Crystal, Symmetry, Case, Theory, Result
Mn3MgF8, "Immm, #71", "V_F× (site 3 of 3), 24-atom cell", PBE, theoretical gap between filled and empty levels 0.000 eV
MoTiN2, "P-6m2, #187", -, PET-MAD-S 1.6 (machine-learned potential), formation energy -1.15 eV per atom